HSE06 on r2SCAN geometries gives Ta_Si at the C core of the vacancy-type Frank partial in C1 Si1 (No. 186) (polytype 4H, Burgers vector b = 1/4[0001], line sense ⟨11-20⟩, fault lying in (0001), best core structure located, defects 12.3 Å apart along the core) (remark: not checked against measurements) an equilibrium charge state q at the dislocation core for E_F = E_VBM + E_g/2 of 1 e, a ground-state charge of the defect in bulk material away from the dislocation, E_F at the middle of the band gap of 1 e, a +1/0 charge-state transition energy at the dislocation core, referenced to the bulk valence band edge of 1.85 eV, a 0/-1 charge-state transition energy at the dislocation core, referenced to the bulk valence band edge of 2.18 eV, a +1/0 charge-state transition energy in the bulk crystal, away from the dislocation, referenced to the bulk valence band edge of 2.51 eV and a 0/-1 charge-state transition energy in the bulk crystal, away from the dislocation, referenced to the bulk valence band edge of 3.13 eV.
r2SCAN+rVV10 gives a single Zr adatom on monolayer 1T-SnS2 (remark: this method missed its lab check on metal adatoms; may depend on the cell and k-mesh) an energy of adsorption from the free atom (negative for stable adsorption) of -6.183 eV.
DFT-HSE06 gives the complex formed by a lutetium-for-hafnium substitution and a tungsten-for-hafnium substitution in monoclinic HfO2 (No. 14) (ground-state configuration in each charge state) (remark: the supercell may bias an open shell's anisotropy; not checked against measurements) a ΔE_f (q = -1, E_F = E_VBM) at a hydrostatic volume change ΔV/V_0 = -1.5% of 61 meV, a ΔE_f (q = -1, E_F = E_VBM) at a hydrostatic volume change ΔV/V_0 = +1.5% of -42 meV, a formation energy at -2% (001) biaxial strain relative to the unstrained crystal, charge state -1, Fermi level at the valence band maximum of 174 meV, a formation energy at +2% (001) biaxial strain relative to the unstrained crystal, charge state -1, Fermi level at the valence band maximum of -147 meV, a ΔE_f (q = -1, E_F = E_VBM) at -1% strain under uniaxial stress along [100] of 60 meV and a ΔE_f (q = -1, E_F = E_VBM) at +1% strain under uniaxial stress along [100] of -59 meV.
rev-vdW-DF2 gives an ordered monolayer of the sulfonic acid C4H10O3S (R-SO3H → RSO3* + ½ H2, R = butyl) on bare Ni(111) surface (packing density 3.85 molecules/nm², 1 per supercell) (remark: this kind of calculation missed its lab check; such tilts were far too large) a tilt angle of the tails relative to the surface normal of 44 degrees.
ωB97X-D3(BJ) predicts that the formation of Ir(SiH3)2Cl3 from IrCl3 and Si2H6 by gas-phase oxidative addition has a q_Hirshfeld(Ir) in the first reactant of 0.28 e, a reactive silicon–silicon bond length in the second reactant of 2.33 Å, a Mayer bond order for the Si-Si bond of the second reactant that undergoes reaction of 0.95 and a Si Hirshfeld charge (reaction site, second reactant) of 0.2 e.
DFT-r2SCAN predicts that an O vacancy with 2 F atoms added near the interface between Si4O5N2 and Si(001) (0.6 Å deep in Si, measured from interface 2) (remark: one site in one model; a nearby site is lower; a lower state of another sort isn't counted; not checked against measurements) has a ΔE_pass (molecular F2 reference, E_F at Si midgap, negative if exothermic) of -7.73 eV and a passivation reaction energy (negative if exothermic) from 2 HF, releasing H2 (Fermi level at mid-gap of Si) of -2.09 eV.
DFT-r2SCAN gives Ni migration by the interstitial mechanism in HfC (Fm-3m) a net Bader charge of the Ni atom in the transition state of -0.18 e, a transition-state nickel magnetic moment of 0 Bohr magnetons, a relaxation volume ΔV_rel at the transition state of 17.0 Å3, a minimum Ni-C distance at the transition state of 1.83 Å and a minimum Ni-Hf distance at the transition state of 2.12 Å.
DFT-r2SCAN gives an O atom (bonded to 1 In and 3 Zn; 3.52 Å from the defect) at interstitial H (charge -1; as a hydroxyl; nearest metals Zn at 2.5 Å, Zn at 2.5 Å, Zn at 2.5 Å, Zn at 2.6 Å and Zn at 3.1 Å) in a-InZnO (In:Zn = 1:5) (remark: not checked against measurements; a learned potential made the glass; it may ionize in a larger cell; metals trap two of the electrons, and in HSE06 such forms are almost never as stable as charge +1; without the cell's charged background, about 0.2 eV higher per unit of positive charge; with the core hole its sign may differ) an initial-state chemical shift of the O 1s binding energy from its mean in the defect-free film of -0.52 eV and a change in the atom's initial-state O 1s binding energy on introducing the defect of 0.12 eV.
optB86b-vdW on r2SCAN geometries predicts that a gallium-for-boron substitution in B2 Zr1 (No. 191) (remark: not checked against measurements; may not be converged with the cell's size) has a solution energy of Ga relative to bulk Ga and bulk B of 2.90 eV.
r2SCAN+rVV10 gives the band of the bend of CH bonded to two C and Ru (mixed with the C-C stretch of CH bonded to two C and Ru; the 4th highest in wavenumber of 5 such; 2 modes per cell) at the reacting site before the step O-Ru(C5H5)* + H2O + H2O → O-Ru(OH)* + CpH + H2O (earlier: RuCp2 binds at O-H and loses Cp as CpH) on α-cristobalite SiO2(101) surface with 4.9 single silanol groups per nm² (lateral cell size 1.6 nm²) (remark: not checked against measurements) an IR band intensity per simulation cell (electric field along the surface normal) of 1.2 km/mol.
r2SCAN+rVV10//rev-vdW-DF2 predicts that the reaction IrCp(CO)2* → Ir(cyclo[CCHCHCHCH])(CO)2* + H* on Ir(111) precovered with 5.6 NH per nm² (simulation cell of 1.61 nm² in the surface plane) (remark: the same calculation in rev-vdW-DF2 missed its lab check on clean surfaces' barriers; the layer has a lower arrangement that the search missed; counts from the reactant's rearranged layer; the top may be too high, as its layer is in a higher form than the reactant's; the search may have missed a lower arrangement of the layer) has an apparent activation energy relative to the gas-phase reactant of -1.48 eV.
HSE06 ΔSCF on r2SCAN+rVV10 geometries predicts that an N atom (in C6H16NSi; bonded to 2 C and Si, and to Al of the surface) of the adsorbed product of the step SiH3* → SiH2* + H* (earlier: SiH3(NiPr2) dissociates at its bond to NiPr2) on bare alpha-Al2O3 (0001) (0.73 nm⁻² coverage) (remark: not checked against measurements; the product may have lower forms) has a ΔE_B(N 1s) relative to gaseous SiH3(NiPr2) (reference N bound to 2 C and Si) of -0.57 eV.